With DFT (r2SCAN), we obtain for Hf4RuCo (space group I422, #97) a frequency of the lowest Γ-point optical mode (negative values denote imaginary frequencies) of 70.21 cm⁻¹.
Calculations on Ba4SrO5 (space group I4/m, #87) with DFT (r2SCAN) yield a frequency of the lowest Γ-point optical mode (negative values denote imaginary frequencies) of 71.32 cm⁻¹, an average high-frequency dielectric constant of 3.831, an orientationally averaged refractive index in the long-wavelength limit of 1.957 and a birefringence Δn (ne − no) of 0.004.